| Compound | Symmetry | Case | Method | Result |
|---|---|---|---|---|
| Hf3GeO8 | P2/m | neutral Hf vacancy (site 1 of 2), 24-atom cell | HSE06 | computed largest Eg near the Fermi energy 2.077 eV; computed HOMO-LUMO gap 2.077 eV; net magnetic moment of the simulation cell (spin only) 4 μ_B; maximum local spin moment 0.853 μ_B |
| SrAu4Sn | F-43m, cubic | Ni substitutional on Au (Ni_Au), 1 out of 16 | r2SCAN | lattice parameter along the a axis 7.995 Å; mean dopant-site bond length (CN = 6) 2.606 Å; volumetric strain based on volume per atom -1.041 % |